Calculated properties

CsAg2Te3 [P21/m] was studied in r2SCAN+rVV10, where its mass density equals 6.01 g/cc, its signed distance to the hull of all other phases (positive above) equals 50 meV/atom, its cohesive energy equals 2.84 eV per atom and its DOS at E_F equals 0.40 per eV per atom.
Within rev-vdW-DF2, ZrInAl [I41/amd] is found to have a net spin moment of 0.00 μ_B/atom.
AlScMgO4 [R3m] was studied in DFT (r2SCAN), where its net spin moment equals 0.00 μ_B/atom.
Within DFT (r2SCAN), the Ba4SbCl5 (001) surface [Immm] is found to have a surface energy γ of 0.23 J m⁻².
The (211) surface of PdB2O4 [I-42d] was studied in DFT (r2SCAN) (remark: may be polar), where its surface energy γ equals 1.30 J m⁻².
CdIn4P4S [R3m] was studied in DFT (r2SCAN), where its ΔH_f equals -0.46 eV per atom.
Within DFT-PBEsol, NiAs-type ScTe [P63/mmc] is found to have a logarithmically averaged phonon energy ħω_log including SOC of 13.1 meV, a clean-limit London penetration depth with spin-orbit coupling of 72 nm, a coherence length ξ of the defect-free superconductor with spin-orbit interaction of 3316 nm and a λ_ep⟨(ħω)²⟩ including spin–orbit effects of 107 meV².
Nb5Sr4O15 [C2/m] was studied in r2SCAN+rVV10, where its optical transmission window width above the lowest-energy plasmon equals 2.50 eV, its spectral bandwidth of optical hyperbolicity equals 0.00 eV, its C* equals 50, its lightness L* equals 22, its colour coordinate a* equals 48 and its CIE 1976 colour parameter b* equals -11.